the study of doping limits (r²SCAN+rVV10, against HSE06's band edges) predicts that HfNI (space group Pmmn, orthorhombic) has a CBM energy minus n-type Fermi-level pinning energy of -0.83 eV. DD-r²SCANH with spin-orbit coupling gives HfCuKSe3 (space group P21/m, monoclinic) an Eg^dir − Eg (DD-r2SCANH) of 0.03 eV. r²SCANh predicts that AuBiO2 (space group Cmcm, orthorhombic) has a calculated VBM–CBM gap of 1.17 eV. r²SCAN gives In2Ni3Sb (space group P3m1, trigonal) a net magnetization of 0.00 Bohr magnetons per atom.